Calculated properties

Formula, System, Functional, Remark, Result
gaseous CrO(OH), name: hydroxooxochromium, G0W0@ωB97X-D3(BJ)//ωB97X-D3(BJ), not checked against measurements, "binding energy of occupied level 13 (counted from the highest, with levels of like energy grouped) 28.1 eV; binding energy of occupied level 14 (counted from the highest, with levels of like energy grouped) 30.6 eV"
gaseous SiF3(OtBu), name: (tert-butoxy)trifluorosilane, G0W0@ωB97X-D3(BJ)//ωB97X-D3(BJ), -, "binding energy of occupied level 13 (counted from the highest, with levels of like energy grouped) 17.3 eV; binding energy of occupied level 14 (counted from the highest, with levels of like energy grouped) 18.2 eV; binding energy of occupied level 15 (counted from the highest, with levels of like energy grouped) 19.4 eV"
gaseous CoCl2(NMe3), name: dichloro(trimethylamine)cobalt, G0W0@ωB97X-D3(BJ)//ωB97X-D3(BJ), not checked against measurements, "binding energy of occupied level 13 (counted from the highest, with levels of like energy grouped) 12.8 eV; binding energy of occupied level 14 (counted from the highest, with levels of like energy grouped) 12.8 eV; binding energy of occupied level 15 (counted from the highest, with levels of like energy grouped) 13.4 eV; binding energy of occupied level 16 (counted from the highest, with levels of like energy grouped) 14.0 eV; binding energy of occupied level 17 (counted from the highest, with levels of like energy grouped) 14.2 eV; binding energy of occupied level 18 (counted from the highest, with levels of like energy grouped) 14.2 eV"
gaseous Ta(NEt)F3, name: (ethylimido)trifluorotantalum, G0W0@ωB97X-D3(BJ)//ωB97X-D3(BJ), not checked against measurements, "binding energy of occupied level 13 (counted from the highest, with levels of like energy grouped) 23.1 eV; binding energy of occupied level 14 (counted from the highest, with levels of like energy grouped) 26.6 eV; binding energy of occupied level 15 (counted from the highest, with levels of like energy grouped) 36.1 eV"
gaseous VCp(OH), name: (cyclopentadienyl)(hydroxo)vanadium, G0W0@ωB97X-D3(BJ)//ωB97X-D3(BJ), not checked against measurements, "binding energy of occupied level 13 (counted from the highest, with levels of like energy grouped) 27.1 eV; binding energy of occupied level 14 (counted from the highest, with levels of like energy grouped) 28.2 eV; binding energy of occupied level 15 (counted from the highest, with levels of like energy grouped) 29.3 eV"
gaseous Ir(hfac)(cod), "name: (1,5-cyclooctadiene)(hexafluoroacetylacetonato)iridium", G0W0@ωB97X-D3(BJ)//ωB97X-D3(BJ), not checked against measurements, "binding energy of occupied level 13 (counted from the highest, with levels of like energy grouped) 14.1 eV; binding energy of occupied level 14 (counted from the highest, with levels of like energy grouped) 14.2 eV; binding energy of occupied level 15 (counted from the highest, with levels of like energy grouped) 14.8 eV; binding energy of occupied level 16 (counted from the highest, with levels of like energy grouped) 14.9 eV; binding energy of occupied level 17 (counted from the highest, with levels of like energy grouped) 15.3 eV; binding energy of occupied level 18 (counted from the highest, with levels of like energy grouped) 15.3 eV"
gaseous ZrCl3(NC4H8), name: trichloro(pyrrolidino)zirconium, G0W0@ωB97X-D3(BJ)//ωB97X-D3(BJ), not checked against measurements, "binding energy of occupied level 13 (counted from the highest, with levels of like energy grouped) 14.7 eV; binding energy of occupied level 14 (counted from the highest, with levels of like energy grouped) 15.6 eV; binding energy of occupied level 15 (counted from the highest, with levels of like energy grouped) 16.6 eV; binding energy of occupied level 16 (counted from the highest, with levels of like energy grouped) 17.3 eV; binding energy of occupied level 17 (counted from the highest, with levels of like energy grouped) 19.8 eV; binding energy of occupied level 18 (counted from the highest, with levels of like energy grouped) 24.1 eV"
gaseous Ta(NEtMe)2, name: bis(ethylmethylamido)tantalum, G0W0@ωB97X-D3(BJ)//ωB97X-D3(BJ), not checked against measurements, "binding energy of occupied level 13 (counted from the highest, with levels of like energy grouped) 15.3 eV; binding energy of occupied level 14 (counted from the highest, with levels of like energy grouped) 15.7 eV; binding energy of occupied level 15 (counted from the highest, with levels of like energy grouped) 15.9 eV; binding energy of occupied level 16 (counted from the highest, with levels of like energy grouped) 16.2 eV; binding energy of occupied level 17 (counted from the highest, with levels of like energy grouped) 19.3 eV; binding energy of occupied level 18 (counted from the highest, with levels of like energy grouped) 21.6 eV"
gaseous InCl2(NMe3), name: dichloro(trimethylamine)indium, G0W0@ωB97X-D3(BJ)//ωB97X-D3(BJ), not checked against measurements, "binding energy of occupied level 13 (counted from the highest, with levels of like energy grouped) 15.2 eV; binding energy of occupied level 14 (counted from the highest, with levels of like energy grouped) 17.1 eV; binding energy of occupied level 15 (counted from the highest, with levels of like energy grouped) 17.6 eV; binding energy of occupied level 16 (counted from the highest, with levels of like energy grouped) 20.9 eV; binding energy of occupied level 17 (counted from the highest, with levels of like energy grouped) 23.2 eV; binding energy of occupied level 18 (counted from the highest, with levels of like energy grouped) 23.9 eV"
gaseous Zr(OtBu)2, name: bis(tert-butoxo)zirconium, G0W0@ωB97X-D3(BJ)//ωB97X-D3(BJ), not checked against measurements; spin-contaminated, "binding energy of occupied level 13 (counted from the highest, with levels of like energy grouped) 22.5 eV; binding energy of occupied level 14 (counted from the highest, with levels of like energy grouped) 24.7 eV; binding energy of occupied level 15 (counted from the highest, with levels of like energy grouped) 29.7 eV; binding energy of occupied level 16 (counted from the highest, with levels of like energy grouped) 36.5 eV; binding energy of occupied level 17 (counted from the highest, with levels of like energy grouped) 37.0 eV"
gaseous WF4Cl, name: chlorotetrafluorotungsten, G0W0@ωB97X-D3(BJ)//ωB97X-D3(BJ), not checked against measurements, "binding energy of occupied level 13 (counted from the highest, with levels of like energy grouped) 16.8 eV; binding energy of occupied level 14 (counted from the highest, with levels of like energy grouped) 17.0 eV; binding energy of occupied level 15 (counted from the highest, with levels of like energy grouped) 17.3 eV; binding energy of occupied level 16 (counted from the highest, with levels of like energy grouped) 17.5 eV; binding energy of occupied level 17 (counted from the highest, with levels of like energy grouped) 17.9 eV; binding energy of occupied level 18 (counted from the highest, with levels of like energy grouped) 18.0 eV"
gaseous OPh, name: phenoxyl radical, G0W0@ωB97X-D3(BJ)//ωB97X-D3(BJ), not checked against measurements, "binding energy of occupied level 13 (counted from the highest, with levels of like energy grouped) 15.3 eV; binding energy of occupied level 14 (counted from the highest, with levels of like energy grouped) 16.2 eV; binding energy of occupied level 15 (counted from the highest, with levels of like energy grouped) 17.7 eV; binding energy of occupied level 16 (counted from the highest, with levels of like energy grouped) 19.8 eV; binding energy of occupied level 17 (counted from the highest, with levels of like energy grouped) 20.4 eV; binding energy of occupied level 18 (counted from the highest, with levels of like energy grouped) 23.4 eV"
gaseous HfCl3(NHMe), name: trichloro(methylamido)hafnium, G0W0@ωB97X-D3(BJ)//ωB97X-D3(BJ), not checked against measurements, "binding energy of occupied level 13 (counted from the highest, with levels of like energy grouped) 24.5 eV; binding energy of occupied level 14 (counted from the highest, with levels of like energy grouped) 27.4 eV"
gaseous Ga(allyl)2, name: bis(allyl)gallium, G0W0@ωB97X-D3(BJ)//ωB97X-D3(BJ), not checked against measurements, "binding energy of occupied level 13 (counted from the highest, with levels of like energy grouped) 14.6 eV; binding energy of occupied level 14 (counted from the highest, with levels of like energy grouped) 15.9 eV; binding energy of occupied level 15 (counted from the highest, with levels of like energy grouped) 18.4 eV; binding energy of occupied level 16 (counted from the highest, with levels of like energy grouped) 21.6 eV; binding energy of occupied level 17 (counted from the highest, with levels of like energy grouped) 24.8 eV; binding energy of occupied level 18 (counted from the highest, with levels of like energy grouped) 25.3 eV"